Simulation summary

compound; space group; system; theory; result
zinc-blende silicon carbide; -; interstitial W; r2SCAN; "distance from the W atom to its nearest neighbour, C (charge +4) 1.83 Å; distance from the W atom to its nearest neighbour, C (charge +3) 1.92 Å; distance from the W atom to its nearest neighbour, C (charge +1) 1.83 Å; distance from the W atom to its nearest neighbour, C (charge 0) 1.83 Å"
carbon; Fd-3m; interstitial W; HSE06; "distance from the W atom to its nearest neighbour, C (charge +1) 1.82 Å; distance from the W atom to its nearest neighbour, C (charge 0) 1.74 Å; distance from the W atom to its nearest neighbour, C (charge -1) 1.87 Å"
boron carbide; Cm; interstitial W; DD-RSH-CAM; "distance from the W atom to its nearest neighbour, C (charge +2) 1.92 Å; distance from the W atom to its nearest neighbour, B (charge +1) 1.98 Å; distance from the W atom to its nearest neighbour, B (charge 0) 1.97 Å; distance from the W atom to its nearest neighbour, B (charge -1) 1.99 Å; distance from the W atom to its nearest neighbour, B (charge -2) 2.00 Å; distance from the W atom to its nearest neighbour, B (charge -3) 1.98 Å"